Computed values

| compound | space group | system | method | remark | result |
|---|---|---|---|---|---|
| Ce3AgSiS7 | P63 | at 300 K | r²SCAN | - | κ$_{L}$ 1.9 W m⁻¹ K⁻¹; isotopically pure lattice thermal conductivity 1.9 W m⁻¹ K⁻¹; lattice thermal conductivity of a polycrystal with 100 nm grains 1.4 W m⁻¹ K⁻¹; thermal diffusivity α (lattice only) 1.1 mm²/s; heat capacity at constant volume (C$_{v}$) 1.66 MJ/(m³ K); C$_{v}$-weighted anharmonic phonon linewidth as % of frequency 2.2 |
| U2SiO8·2H2O | Fddd | - | r²SCAN | without LO-TO splitting | highest Γ-point phonon frequency 3654 cm^-1 |